First-principles data

* a free-standing (010) film of 2 cation layers cut from polar orthorhombic (Pca21) HfO2, polar axis c, with 2 × (O replaced by 2 F) on each face per 26 Å² cell: HSE06 on r2SCAN+rVV10 geometries (remark: this method missed its lab check; it may have no barrier to the lower form; only metastable; the k-mesh can miss a band edge) ionisation potential from the bulk valence band maximum averaged over the two faces 10.95 eV